According to ωB97M-V//ωB97X-D3(BJ), the gas-phase ion-pair formation e⁻ + SiMe(NH2)3 → SiMe(NH2)2⁺ + NH2⁻ + e⁻ (remark: not checked against measurements) has a thermochemical threshold Eth(0 K) of 9.45 eV.
According to ωB97M-V//ωB97X-D3(BJ), the gas-phase dissociative ionization e⁻ + HfF3(NMe2) → HfF3 + NMe2⁺ + 2 e⁻ (remark: not checked against measurements; a ground state's spin is unsure; the ion is taken intact, though it has a lower isomer) has a thermochemical threshold Eth(0 K) of 12.95 eV.
At the r2SCAN-D4//ωB97X-D3(BJ) level, the gas-phase dissociative electron attachment e⁻ + Ga(SH)3 → Ga(SH)2 + SH⁻ (remark: not checked against measurements) shows a thermochemical threshold Eth(0 K) of 1.15 eV.
At the ωB97M-V//ωB97X-D3(BJ) level, the gas-phase dissociative electron attachment e⁻ + Hf(NMe2)3 → Hf(NMe2)2 + NMe2⁻ (remark: not checked against measurements) shows a thermochemical threshold Eth(0 K) of 3.16 eV.